| compound | space group | functional | result |
|---|---|---|---|
| MnCo2Al4 | R-3m | r²SCAN | NN Co–Al separation 2.38 Å; NN Mn–Al separation 2.56 Å |
| Mg2NiRh | P4/mmm | r²SCAN | NN Mg–Ni separation 2.64 Å; NN Mg–Rh separation 2.64 Å |
| HfNbCu2Si4 | P4mm | r²SCAN | NN Cu–Si separation 2.39 Å; dNN(Si–Si) 2.55 Å; NN Nb–Si separation 2.68 Å; NN Hf–Si separation 2.69 Å |
| V2MoRh | Cmcm | r²SCAN | NN V–Mo separation 2.58 Å; NN V–Rh separation 2.59 Å |
| TaMoPt2 | P4/mmm | r²SCAN | dNN(Pt–Pt) 2.76 Å; NN Ta–Mo separation 2.76 Å |
| Zr6AlSn | P-6m2 | r²SCAN | dNN(Zr–Zr) 3.05 Å; NN Zr–Al separation 3.11 Å; NN Zr–Sn separation 3.12 Å |
| Th3P4-type Nd3Se4 | - | r²SCAN+rVV10 | NN Nd–Se separation 2.99 Å |
| C15H17O4P | P2_1 | r²SCAN+rVV10 | NN C–H separation 1.08 Å; dNN(C–C) 1.37 Å; NN C–O separation 1.39 Å; NN P–O separation 1.46 Å |